Simulation summary

ordered Cd0.375Zn0.625S0.625Se0.375 (Cm, monoclinic), +1.6% uniaxial strain along [010], other dimensions held by Stillinger-Weber (force field) → energy relative to the unstrained cell 2.183 meV/atom, uniaxial stress, positive in tension 1.940 GPa
orthorhombic GeSe, -4.5% uniaxial strain along [001], other dimensions held by rev-vdW-DF2 → energy relative to the unstrained cell 6.675 meV/atom, uniaxial stress, positive in tension -2.116 GPa
BaBiO2Cl (Cmcm), +2% biaxial strain in the (001) plane by LDA → energy relative to the unstrained cell 4.658 meV/atom, mean in-plane stress, positive in tension 1.747 GPa
Ag3SnP7 (P21/m, monoclinic), +2% biaxial strain in the (001) plane by PET-MAD-S 1.6 (machine-learned potential) → energy relative to the unstrained cell 7.008 meV/atom, mean in-plane stress, positive in tension 2.677 GPa
ordered Ta0.5Nb0.5VO5 (Pm, monoclinic), -2.4% biaxial strain in the (100) plane by PET-OMAD-S (machine-learned potential) → energy relative to the unstrained cell 15.65 meV/atom, mean in-plane stress, positive in tension -7.985 GPa
beta-tridymite SiO2, -1% biaxial strain in the (11-20) plane by non-SCC DFTB (tight binding) → energy relative to the unstrained cell 2.424 meV/atom, mean in-plane stress, positive in tension -2.379 GPa
ZrPtSe4 (P2/m, monoclinic), +3.38% shear strain between [001] and [010] by rVV10 → energy relative to the unstrained cell 2.262 meV/atom, shear stress 0.872 GPa
ordered Zr0.5Ti0.5SSe (P3m1, trigonal), -2% biaxial strain in the (0001) plane by PBE+D3(BJ) → energy relative to the unstrained cell 7.876 meV/atom, mean in-plane stress, positive in tension -2.741 GPa
ordered Ga0.5Al0.5Sb (P3m1, trigonal), +1% biaxial strain in the (11-20) plane by PBEsol → energy relative to the unstrained cell 1.889 meV/atom, mean in-plane stress, positive in tension 1.087 GPa
SiC (I-4m2, tetragonal), +2% biaxial strain in the (001) plane, other dimensions held by PBEsol (remark: doubtful) → energy relative to the unstrained cell 9.729 meV/atom
Ga2AlAs3 (P-4m2, tetragonal), +4.5% biaxial strain in the (110) plane by PBEsol (remark: doubtful) → energy relative to the unstrained cell 28.92 meV/atom
MgPb2S2Se (Immm, orthorhombic), -3.6% biaxial strain in the (001) plane, other dimensions held by PBE → energy relative to the unstrained cell 28.01 meV/atom, mean in-plane stress, positive in tension -5.359 GPa
Ge2SiN4 (R3m, rhombohedral), +1.5% biaxial strain in the (0001) plane by PET-OMat-S (machine-learned potential) → energy relative to the unstrained cell 7.957 meV/atom, mean in-plane stress, positive in tension 8.450 GPa
ordered InP0.5As0.5 (Pmn21, orthorhombic), +1.5% shear strain between [010] and [001] by PET-OMAD-S (machine-learned potential) → energy relative to the unstrained cell 0.473 meV/atom, shear stress 0.362 GPa
InGaSeTe (Fmmm), +0.75% biaxial strain in the (001) plane by PBE → energy relative to the unstrained cell 0.402 meV/atom, mean in-plane stress, positive in tension 0.381 GPa
CuMnP (P4/nmm, tetragonal), -1.2% uniaxial strain along [100] by MACE-MPA-0 (machine-learned potential) → energy relative to the unstrained cell 0.264 meV/atom, uniaxial stress, positive in tension -0.581 GPa
In3Ga2P2As3 (R3m), -0.5% biaxial strain in the (0001) plane by PBEsol → energy relative to the unstrained cell 0.487 meV/atom, mean in-plane stress, positive in tension -0.651 GPa
Ca3Ga2O5Cl2 (I4/mmm, tetragonal), -2% uniaxial strain along [110] by SevenNet-0+D3(BJ) (machine-learned potential) → energy relative to the unstrained cell 3.387 meV/atom, uniaxial stress, positive in tension -3.913 GPa
Ti3Ni4 (R-3, rhombohedral), +2.25% shear strain between [11-20] and [1-100] by MEAM (force field) → energy relative to the unstrained cell 1.016 meV/atom, shear stress 1.162 GPa
ZnBiF6 (R-3, rhombohedral), -1.2% uniaxial strain along [0001] by PET-MAD-S 1.6 (machine-learned potential) (remark: doubtful: it relaxed to a cell whose proportions differ from the given one's by over 8%) → energy relative to the unstrained cell 0.257 meV/atom, uniaxial stress, positive in tension -0.481 GPa
NaBaIn2GaP4 (P-42m, tetragonal), -4.5% uniaxial strain along [001], other dimensions held by PBE → energy relative to the unstrained cell 10.06 meV/atom, uniaxial stress, positive in tension -2.490 GPa
KLaTi2O6 (I-42m, tetragonal), +2% uniaxial strain along [001] by PBEsol+U → energy relative to the unstrained cell 3.680 meV/atom, uniaxial stress, positive in tension 4.830 GPa
MgZn2HgSe4 (Pmm2), +0.5% biaxial strain in the (001) plane by PBE → energy relative to the unstrained cell 0.181 meV/atom, mean in-plane stress, positive in tension 0.268 GPa
Ca2TiSiO6 (P4/mmm, tetragonal), +1% uniaxial strain along [110], other dimensions held by PBEsol → energy relative to the unstrained cell 1.040 meV/atom, uniaxial stress, positive in tension 3.701 GPa